Computed values

r2SCAN gives grain boundary diffusion of Ta in bcc Mo along the Σ3(112)[1-10] symmetric tilt boundary (remark: this method missed its lab check) an E<sub>seg</sub> relative to the most stable bulk Mo site (negative = bound) of 0.03 eV.
ωB97M-V/C-PCM//B3LYP-D4 predicts that the Si(OSiH<sub>3</sub>)<sub>2</sub>(SiH<sub>3</sub>)-H + H<sub>2</sub>SO<sub>5</sub> reaction in water oxidizing the Si-H bond (cluster model of silicon's native oxide) (3 extra waters included explicitly, relative to the preassociated etchant at 1 M, multistep oxidation path) (remark: this method missed its lab check) has an overall free-energy barrier ΔG‡ (25 °C, largest climb from the reactants or any earlier minimum) of 129.6 kJ/mol and a lg(k/s⁻¹) per bond from Eyring theory at 25 °C and c(preassociated etchant) = 1 mol/L of -9.9.
TASK gives V_O near the interfaces of a Hf<sub>0.5</sub>Zr<sub>0.5</sub>O<sub>2</sub>/SiO<sub>2</sub> bilayer on Si(001) (0.2 Å into the Si from interface 4, the lower (001) face of Si against SiO2, at a site bonded to 2 Si) (remark: one site in one model; shallow levels aren't counted) a q for all E<sub>F</sub> within the Si band gap of 0.00 e.
r2SCAN gives an O atom (bonded to 4 In; 3.31 Å from the defect) at an O vacancy (charge +2; the missing O was bonded to 3 In and 1 Ga; nearest metals Ga at 2.0 Å, In at 2.3 Å, In at 2.4 Å, In at 2.9 Å and In at 3.5 Å) in a-In–Ga–Zn–O with cation ratio In:Ga:Zn = 10:1:1 (remark: such values missed their lab check; a learned potential made the glass; includes a lasting rearrangement of the glass) a C_Q(¹⁷O) of -2.65 MHz and a η<sub>Q</sub> of 0.35.
r2SCAN + one-dimensional multiphonon theory with HSE06 coupling predicts that Ni replacing Cd (Ni<sub>Cd</sub>) in zincblende cadmium telluride (space group F-43m) (total magnetic moment 2 μB for q = 0 and 1 μB for q = -1) (remark: other routes probably dominate; depends on where the coupling is taken; such values missed their lab check badly, and real capture can be far faster) has a direct nonradiative multiphonon electron capture cross section at room temperature, initial charge state 0 of 6.9e-22 cm².
HSE06 predicts that Rh replacing Ge (Rh<sub>Ge</sub>) in ordered GeSe<sub>0.25</sub>S<sub>0.75</sub> (space group P-1) (ordered alloy, Wyckoff position 2i with 2 S and 1 Se neighbors at an average distance of 2.48 Å) (remark: a lower state may be missing; less sure for a partly filled d or f shell) has a (+/0) thermodynamic transition level above the valence band edge of 0.38 eV, a (+/0) thermodynamic transition level below the conduction band edge of 1.26 eV, a (0/−) thermodynamic transition level above the valence band edge of 0.82 eV and a (0/−) thermodynamic transition level below the conduction band edge of 0.82 eV.
r2SCAN on r2SCAN+rVV10 geometries gives a surface N atom (bonded to 2 Si, and to Hf of the adsorbate; 1.4 Å below the adsorbate-free surface's top heavy atom) beside the adsorbed product of the step Hf-N-H* + TiCl4 → Hf-N-TiCl3* + HCl (earlier: HfCl4 binds at N-H and loses Cl as HCl, then NH3 replaces the grafted group's Cl with NH2, releasing HCl (three times)) on NH<sub>2</sub>/NH-terminated β-Si<sub>3</sub>N<sub>4</sub>(0001) with 6.0 NH<sub>2</sub> nm⁻² and 6.0 NH nm⁻² (adsorbate coverage of 0.67 per nm²) (remark: the product may have lower forms) a ground-state partial charge on N from Bader analysis of -2.16 e and a final-state partial charge on N from Bader analysis, including the charge of the core hole of -1.64 e.
HISS gives Rh replacing In (Rh<sub>In</sub>) in bixbyite indium oxide (space group Ia-3) (indium site having 6 oxygen neighbours, mean distance 2.18 Å, excess of spin-up over spin-down worth 2 μB at charge +2 and 1 μB at charge +1) (remark: the host also self-traps holes; such values missed their lab check) an optical ionization energy (vertical) for hole detrapping from charge +2 of 1.60 eV.
r2SCAN+rVV10 predicts that the band of the S-H stretch of weakly hydrogen-bonded SH bonded to Ge (one mode per cell) at the reacting site after the step S-H* + SiMe3(NMe2) → S-SiMe3* + HNMe2 on (SH + H)/Ge(100)-(2×1) with one pair on every dimer and all pairs oriented alike along the row (supercell cross-section 1.3 nm²) (remark: the product may have lower forms) has a mean bond distance of the stretching bonds of 1.353 Å, a k<sub>∥</sub> (Cartesian, interatomic, along the bond) of 23.2 eV/Å² and a hydrogen-bonding distance r(H···S) of 2.66 Å.
HSE06 gives the Zr-Lu pair (Zr<sub>Hf</sub>–Lu<sub>Hf</sub>) in monoclinic hafnium oxide (space group P2<sub>1</sub>/c) (charge 0, spin 1/2, about C1 symmetry, nucleus: O with 2 Hf at 2.00 to 2.09 Å and 1 Lu at 2.14 Å, 2.86 Å from the atom with the most spin) a ¹⁷O HFC principal value A<sub>ii</sub> (lowest in magnitude) of -0.07 MHz, a principal component of A(¹⁷O) with the second-largest magnitude of -0.18 MHz, a ¹⁷O principal hyperfine coupling constant (largest in magnitude) of -13.0 MHz and an A<sub>iso</sub>^core(¹⁷O) of 3.44 MHz.
CCSD(T)//ωB97X-D3(BJ) gives the gas-phase dissociative electron attachment e⁻ + HfH(NMe2)2 → Hf(NMe2)2 + H⁻ (remark: not checked against measurements) a thermochemical onset at 0 K of 2.10 eV.
r2SCAN-D4//ωB97X-D3(BJ) predicts that the homogeneous gas reaction in which GeCl<sub>2</sub>(CH<sub>3</sub>)<sub>2</sub> and Al(CH<sub>3</sub>)<sub>3</sub> swap ligands to yield GeCl(CH<sub>3</sub>)<sub>3</sub> and Al(CH<sub>3</sub>)<sub>2</sub>Cl (remark: not checked against measurements) has an activation enthalpy at 298 K relative to the separated reactants on the singlet surface of 50.6 kJ/mol.
r2SCAN ΔSCF on r2SCAN+rVV10 geometries gives an F atom (in a molecule with no bond to the surface; bonded to Br; accepting 2 H bonds from O; one of 2 alike) of intact adsorbed BrF3 on hydroxylated α-cristobalite SiO<sub>2</sub>(101) (single silanols, 4.9 OH/nm²) (adsorbate coverage of 0.61 per nm²) (remark: its lab check passed, but had no case like this) a binding energy E<sub>b</sub> of the fluorine 1s level with respect to the vacuum level of the surface without adsorbates (calibrated to one measured line) of 690.73 eV.
r2SCAN predicts that indium arsenide (InAs) (space group F-43m) (uniaxial tension along [100] superimposed on a constant hydrostatic tensile stress of 2 GPa, other stress components relaxed, stress and strain relative to the hydrostatic state) has a bond distance r_In–As (bond with the largest elongation, ε<sub>tensile</sub> = 27.5%) of 2.861 Å, a bond distance r_In–As (bond with the largest elongation, ε<sub>tensile</sub> = 30%) of 2.881 Å, a bond distance r_In–As (bond with the largest elongation, ε<sub>tensile</sub> = 32.5%) of 2.900 Å, a bond distance r_In–As (bond with the largest elongation, ε<sub>tensile</sub> = 35%) of 2.920 Å, a bond distance r_In–As (bond with the largest elongation, ε<sub>tensile</sub> = 37.5%) of 2.936 Å and a bond distance r_In–As (bond with the largest elongation, ε<sub>tensile</sub> = 40%) of 2.947 Å.
r2SCAN+rVV10 gives a single Ge adatom on W(110) (remark: not checked against measurements) an adatom binding energy relative to the free atom (negative = bound) of -5.462 eV.
HSE06 predicts that La on Zn's site in MgZn7Se8 (space group F-43m) (an ordered alloy, on the 4b site with 4 Se neighbours at a mean 2.47 Å) (remark: this method missed its lab check) has a most positive stable charge of 1 e and a lowest stable net charge of 0.00 e.
HSE06 gives the Si-La pair (Si<sub>Al</sub>–La<sub>Al</sub>) in sapphire (alumina) (charge 0, spin 1/2, about C1 symmetry, nucleus: O with 2 Al at 1.71 to 1.80 Å and 1 La at 2.09 Å, 2.35 Å from the atom with the most spin) (remark: this charge is never the stable one) a site-projected net spin of p character (PAW sphere) of 0.066 electrons.
LAK on r2SCAN geometries gives a Zn atom (bonded to 4 O; 3.75 Å from the defect) at an O vacancy (charge 0; the missing O was bonded to 2 In and 2 Zn; nearest metals In at 1.3 Å, Zn at 2.1 Å, In at 2.4 Å, Zn at 3.1 Å and Zn at 3.1 Å) in a-In–Ga–Zn–O with cation ratio In:Ga:Zn = 2:1:3 (remark: such values missed their lab check; a learned potential made the glass) an electric quadrupole interaction constant C_Q(⁶⁷Zn) of -25.7 MHz.
r2SCAN + T-matrix and Boltzmann transport gives Er substituting for Ge in zinc-blende GeSi (chemically ordered cell, net defect charge +1, Er relaxes away from the substitutional site, carrier scattering of phonons omitted) (remark: this method missed its lab check on dopants that give free carriers; rough, as it's largely extrapolated to long waves; the real, disordered material conducts heat much less well; sensitive to a small gap between the defect's levels) a lattice thermal conductivity κ<sub>L</sub> (300 K, 1e21 defects/cm³) of 9.24 W/mK.
ωB97M-V/C-PCM//B3LYP-D4 predicts that Si–Ge bond cleavage in SiH(GeH<sub>3</sub>)<sub>2</sub>-GeH<sub>3</sub> (a cluster model of SiGe) by aqueous F⁻ in the presence of NH<sub>4</sub>⁺ (reactants plus 3 explicit H2O, preformed etchant complex conc. 1 M, associative mechanism) (remark: this method missed its lab check; no saddle was found, so a constrained structure stands in for it; in ωB97M-V/SMD it lies below a neighboring minimum, so is no barrier from that side) has a Gibbs energy of activation Δ‡G for TS1 measured from the isolated reactants (formation of the Si-F bond, 25 °C) of 52.9 kJ/mol.
harmonic transition-state theory on r2SCAN+rVV10//rev-vdW-DF2 gives the reaction Ru(acac)2(CO)2* → Ru(CH3C(O)CC(CH3)O)(acac)(CO)2* + H* on Al-terminated RuAl(100) precovered with 22.3 Ru per nm² (1.61 nm² cell, acac: acetylacetonate) (remark: the same calculation in rev-vdW-DF2 missed its lab check on clean surfaces' barriers; may include the slab's own magnetism; the program warned about an electronic state; the search may have missed a lower arrangement of the layer; may be too fast, as any rise to the separated fragments isn't counted) a log10 of the forward rate constant in s⁻¹ at 200 °C of 5.9, a log10 of the forward rate constant in s⁻¹ at 300 °C of 7.2 and a log10 of the forward rate constant in s⁻¹ at 400 °C of 8.2.
HSE06 on r2SCAN geometries gives an O atom (bonded to 3 Ga; 3.56 Å from the defect) at an O vacancy with one H 3.7 Å away (charge -1; as H on metal; the missing O was bonded to 1 In, 1 Ga and 2 Zn; the metals nearest to the vacant site are Ga at 1.2 Å, Ga at 1.7 Å, Ga at 2.8 Å, Zn at 3.0 Å and In at 3.3 Å) in a-InGaZnO<sub>4</sub> cooled at a rate of 3 × 10¹² K/s (remark: such values missed their lab check; a learned potential made the glass; it may ionize in a larger cell; metals trap two of the electrons, and in HSE06 such forms are almost never as stable as charge +1) a C_Q(¹⁷O) of 3.86 MHz.
HSE06 on r2SCAN geometries gives a Zn atom (bonded to 4 O at 1.94 to 2.02 Å) in amorphous indium-zinc oxide (1:2 In:Zn) (melt-quench model no. 4, without defects) (remark: such values missed their lab check; a learned potential made the glass) an electric quadrupole interaction constant C_Q(⁶⁷Zn) of 15.0 MHz.
HSE06 on r2SCAN+rVV10 geometries predicts that a free-standing rutile (P42/mnm) SnO<sub>2</sub>(101) slab with 3 cation layers (clean slab) (remark: this method missed its lab check; the k-mesh can miss a band edge) has an IE from the bulk valence band edge (two-face mean) of 8.75 eV.
r2SCAN+rVV10 gives the reaction CuCl(CO)2* + H* (on O) → Cu vacancy holding 1 H + CuCl(CO)2(g) at a top Cu atom (originally bonded to 1 O) on bare Cu2O(111) (1.24 nm² cell) (remark: not checked against measurements; a state may be metastable; its electronic state is in doubt) an energy cost of releasing the etch product from the surface into the gas phase of 2.69 eV.
r2SCAN+rVV10 on r2SCAN geometries predicts that one impact of a neutral 50 eV Ar atom on Br-passivated 2×1 Si(100) surface with each dimer atom capped by a single Br (incident at 55° from the normal, on a line that passes 1.80 Å from Br 2.1 Å above the top and 1.84 Å from Br 2.1 Å above the top, slab at 0 K, at the moment of the greatest force on the projectile) (remark: not checked against measurements; one trajectory, not a mean) has an E<sub>pot</sub> relative to the resting slab plus the isolated projectile of 22.12 eV.
PBEsol on HSE06 geometries predicts that the S-B pair (S<sub>C</sub>–B<sub>C</sub>) in 4H-silicon carbide (4H polytype, charge 0, spin 1/2, on the hexagonal site of C and the quasi-cubic site of C, about C1 symmetry, nucleus: Si with 4 C at 1.88 to 1.90 Å, 2.73 Å from the atom with the most spin) (remark: probably depends on the cell's size) has a Voronoi atomic spin population ρ of 0.049 electrons.
r2SCAN gives O replacing As (O<sub>As</sub>) in zincblende aluminum arsenide (charge -1, Cs symmetry, local vibrational mode: the 8th highest of 8, mostly of atoms other than the defect's O, in a phonon gap) (remark: its lab check passed, but had no case like this) a harmonic ¹⁶O → ¹⁸O isotope shift for the defect O atom of -1.3 cm^-1.
ωB97M-V/SMD//B3LYP-D4 gives Zr–O bond cleavage by HCl in the zirconium silicate cluster model ZrF<sub>3</sub>-OSi(OH)<sub>3</sub> in aqueous solution (via initial addition of the incoming ligand to the metal, 1 M etchant as a preformed complex, 3 added explicit waters) (remark: this method missed its lab check; the metal has fewer neighbors than in many solids, so may react far more easily than its film; the metal may hold too few waters; ωB97M-V's barriers on metals are below measured ones; forms with a further bridge, which can be much lower, were left out) an overall free-energy barrier ΔG‡ (25 °C, largest climb from the reactants or any earlier minimum) of 39.1 kJ/mol and a lg(k/s⁻¹) per bond from Eyring theory at 25 °C and c(preassociated etchant) = 1 mol/L of 6.0.
PBE0-D3(BJ)/SMD//B3LYP-D4 gives the aqueous cleavage of the Si-N bond of SiCl(OH)2-NHSiH3 (a cluster model of nitride with leftover Cl) by two HF (3 further explicit waters, etchant at 1 mol/L, its parts already together, associative path) (remark: this method missed its lab check; ωB97M-V's Si-N barriers are far below those from measured etch rates) an overall free-energy barrier ΔG‡ (25 °C, largest climb from the reactants or any earlier minimum) of 52.4 kJ/mol and a lg(k/s⁻¹) per bond from Eyring theory at 25 °C and c(preassociated etchant) = 1 mol/L of 3.6.
a mean-field microkinetic model on rev-vdW-DF2 (worse than guessing on published processes) predicts that thermal ALD of HfSi on Si-terminated HfSi(210) (axes b < c < a) from Hf(N(CH3)2)3Cp, then SiH2Cl2 (doses: 10 Pa for 2 s then 100 Pa for 10 s, with 5 s purges) (remark: this model missed its lab check; the model has no sink for the precursor's carbon, so any that stays limits growth; no growth of HfSi, with solid SiC favoured; that may be false, as this functional puts deposition too far uphill) has a net Hf gain per ALD cycle at a substrate temperature of 400 °C of 0.00 atoms/nm² and a net Si gain per ALD cycle at a substrate temperature of 400 °C of 0.00 atoms/nm².
optB88-vdW//rev-vdW-DF2 gives the reaction Al(dmap)I2* → AlI2* + dmap* on Al-terminated NiAl(100) (dmap: 1-dimethylamino-2-propoxide) (remark: this method puts whole depositions too far uphill; an adsorbate has partly split) a reaction energy E<sub>rxn</sub>, non-interacting separate adsorbates of 0.09 eV.